Zn2OSe (I-42d), start: r²SCAN, carriers: holes; G0W0 from r2SCAN, with spin-orbit coupling where it matters, averaged at 300 K, over all directions; mean hole mass by G0W0: 1.70 mₑ